Y2Ag3BiS6 (C2/m, #12), (2 0 -1) slab, outermost layer a half-occupied layer of Ag, subsurface Ag and 3 S
functional: r²SCAN
surface energy per unit area: 0.41 J/m2